Calculated properties

Compound, System, Theory, Remark, Result
amorphous InGaZnO4 (cooled at 3 K/ps), "In atom (neighbours O at 2.05, 2.08, 2.16, 2.19 and 2.29 Å; nearest metal In at 3.14 Å; 4.93 Å from the defect) at an O vacancy (charge +1; the missing O was bonded to 1 In, 1 Ga and 2 Zn; nearest metals Ga at 1.8 Å, Zn at 1.9 Å, In at 2.5 Å, Zn at 2.8 Å and Ga at 3.6 Å)", r²SCAN, not checked against measurements; a learned potential made the glass; it may ionize in a larger cell; this method's Ga and In couplings were 30 to 70% too small in two measured radicals; the isotropic part lacks core polarization; this form is never the stable one in HSE06, isotropic ¹¹⁵In hyperfine coupling 194 MHz; principal ¹¹⁵In hyperfine value (smallest in size) 190 MHz; principal ¹¹⁵In hyperfine value (middle in size) 191 MHz; principal ¹¹⁵In hyperfine value (largest in size) 200 MHz
[Ti(HCO3)(OH)3(H2O)2] in aqueous solution, "distorted octahedral, singlet, ligand bound by 1 O, protonated at O; ligand, in any protonation state: carbonate", B3LYP-D4/C-PCM with no outer waters, -, bond length from Ti to the ligand's O 2.085 Å; shortest bond length from Ti to hydroxide 1.805 Å; longest bond length from Ti to hydroxide 1.843 Å; shortest bond length from Ti to water 2.237 Å; longest bond length from Ti to water 2.246 Å
"free-standing wz-AlN(11-20) (bulk space group P6_3mc, thickness of 16 cation layers)", before adsorption, r2SCAN+rVV10, not checked against measurements, "spacing between cation layers 7 and 8 (counted from the surface, mean of both faces) 1.551 Å; spacing between cation layers 8 and 9 (counted from the surface, mean of both faces) 1.552 Å"
the reaction CH2CCHC* → CHCCHC* + H* on Ni(111), -, harmonic transition-state theory on optB88-vdW//rev-vdW-DF2, the same calculation in rev-vdW-DF2 missed its lab check on barriers, "log10 of the forward rate constant in s⁻¹ (200 °C) 6.7; log10 of the forward rate constant in s⁻¹ (300 °C) 7.8; log10 of the forward rate constant in s⁻¹ (400 °C) 8.6; log10 of the backward rate constant in s⁻¹ (300 °C, per site at unit coverages) 5.6"
zinc-blende AlAs, "F_As defect, q = 0, F displaced into an interstitial–vacancy-like geometry, n_def = 1 × 10²⁰ cm⁻³", r2SCAN + T-matrix and Boltzmann transport, this method missed its lab check, lattice thermal conductivity at 200 K 40.6 W/(m K); lattice thermal conductivity at 400 K 24.9 W/(m K); lattice thermal conductivity at 600 K 18.7 W/(m K)
cation–anion co-doped tetragonal HfO2 (P42/nmc) with Al on 12.5% of cation sites and F on 6.25% of anion sites, "σ = 0, single SQS configuration, Hf28Al4O60F4", r2SCAN+rVV10, "the tetragonal cell is distorted, and is tetragonal only on average", mean Bader charge of Al 2.60 e; mean Bader charge of Hf 2.74 e; mean Bader charge of O -1.39 e; mean Bader charge of F -0.85 e
4H-CSi, "Li_C defect, 4H polytype, Li displaced from the quasi-cubic C site into a vacancy-interstitial-like configuration, q = +3, defect density 1e20 cm^-3, without phonon-carrier scattering", HSE06 (partly with r2SCAN force constants) + T-matrix and Boltzmann transport, "the same calculation in r2SCAN missed its lab check on dopants that give free carriers; the defect's scattering is probably a little low; from a small supercell, whose images affect the defect strongly", mean phonon-defect scattering rate from the force-constant change alone (2 THz) 0.64 ns⁻¹; mean phonon-defect scattering rate from the force-constant change alone (3 THz) 84 ns⁻¹; mean phonon-defect scattering rate from the force-constant change alone (4 THz) 29 ns⁻¹; mean phonon-defect scattering rate from the force-constant change alone (6 THz) 180 ns⁻¹; mean phonon-defect scattering rate from the force-constant change alone (8 THz) 120 ns⁻¹; mean phonon-defect scattering rate from the force-constant change alone (12 THz) 150 ns⁻¹
gaseous Rh(acac)(C4H6), name: (acetylacetonato)(butadiene)rhodium, ωB97X-D3(BJ), -, zero-point energy 5.538 eV